compound, symmetry, functional, theoretical band gap [eV]
CoFe3In4Ti8, P1, PBEsol, 0.0